Simulation summary

Compound  Space group  Case  Functional  Remark  Result  lab value
Na2InAlSe4  I-4  -  WC  doubtful: it relaxed to a cell whose proportions differ from the given one's by over 8%; without LO-TO splitting  highest zone-center phonon frequency 372 cm⁻¹  -
cinnabar-type mercury selenide  -  constrained to the CdSe lattice  HSE06  -  theoretical band gap 1.34 eV  unstrained HgSe (F-43m): band gap = 0.0 eV (zero-gap material)
Zr2NbC2  C2/c, #15  -  HISS  -  theoretical band gap 0.00 eV  -
Sc3Ru2Si  P4/mmm  on the lattice of Sc3Ru2Ga  PBEsol  -  resistivity times mean free path, ρλ (along c) 27.23 10⁻¹⁶ Ω m²  -